## Ti2Ru (space group I4/mmm)
r2SCAN results
total magnetic moment per atom: 0.00 μ_B/atom

## Ca4RuO6 (space group R-3c)
r2SCAN results
highest magnetic moment on any atom: 1.14 μ_B
magnetic polarization J: 0.00 T
energy of the lowest non-ferromagnetic order relative to the ferromagnetic state: -13 meV per magnetic atom

## CdTiO3 (cadmium titanium oxide) (space group Pna21)
r2SCAN results
total magnetic moment per atom: 0.00 μ_B/atom

## MgCd5 (space group P-62m)
r2SCAN results
Wulff shape elongation: 1
ECS flatness: 1.66
fractional area of the dominant set of symmetry-equivalent faces on the Wulff polyhedron: 40 %
mean surface energy of the equilibrium morphology: 0.48 J m-2
energy of formation for a particle 5 nanometres in size: 0.058 eV/atom
equilibrium morphology sphericity: 0.87